r2SCAN+rVV10 run on vacuum-separated HfO₂ (101) slab containing 8 cation planes and constructed from the non-centrosymmetric orthorhombic structure (space group Pca2_1), polarized along c, with F⁻ adsorbates on the positive surface and fluorine substituted for oxygen on the negative, each at a coverage of 2 per 36 Å² (remark: not checked against measurements; it may have no barrier to the lower form; only metastable; the k-mesh can miss a band edge) finished: EA (bulk band edge, positive polar face) = 2.99 eV, electron affinity from the bulk CBM at the negative polar surface = 2.47 eV
r2SCAN+rVV10 run on slab model of the antipolar orthorhombic Pbca ZrO₂ (211) surface (free-standing, 5 cation layers), indices for (a, b, c) = (10.1, 5.3, 5.1) Å, substitutional NH on O sites, 4 per 91 Å² on each side (remark: not checked against measurements; sensitive to the arrangement of H; the k-mesh can miss a band edge) finished: E_vac − E_CBM(bulk) averaged over both faces = 2.21 eV
one-shot HSE06 on r2SCAN+rVV10 orbitals and geometries run on substrate-free Hf₀.₅Zr₀.₅O₂ film 2 cation layers thick, cut parallel to the (001) plane of the tetragonal P42/nmc crystal, orientation given in the axes of a 3.6 × 3.6 × 5.2 Å cell, Hf planes alternating with Zr planes, 2 H₂O per surface, in-plane cell area 26 Å² (remark: not checked against measurements; it may have no barrier to the lower form; sensitive to the arrangement of H; only metastable; the k-mesh can miss a band edge) finished: electron affinity (E_vac − bulk EC), higher-E_vac face = 0.64 eV, electron affinity (EA) based on the bulk conduction band edge, on the side where the vacuum level is lower = 0.14 eV
r2SCAN+rVV10 run on substrate-free cubic CeO₂ film (Fm-3m fluorite phase, (111) orientation, 5 cation layers), F substituted for O at 2 F per O, 3 O replaced per 51 Å² on each face (remark: not checked against measurements; the k-mesh can miss a band edge) finished: E_vac − E_CBM(bulk) averaged over both faces = 5.54 eV
one-shot HSE06 on r2SCAN+rVV10 orbitals and geometries run on a free-standing (110) film of 4 cation layers cut from rutile (P42/mnm) GeO2, 2×1 cell, with 1 × (O added as a peroxide) on each face per 36 Å² cell (remark: not checked against measurements; the k-mesh can miss a band edge) finished: E_vac − E_CBM(bulk) averaged over both faces = 5.88 eV
one-shot HSE06 on r2SCAN+rVV10 orbitals and geometries run on a free-standing (100) film of 8 cation layers cut from rock salt (Fm-3m) GaN, 2×2 cell, with 2 H2O taken up on each face per 36 Å² cell (remark: not checked against measurements; it may have no barrier to the lower form; sensitive to the arrangement of H; only metastable; the k-mesh can miss a band edge) finished: E_vac − E_CBM(bulk) averaged over both faces = 0.16 eV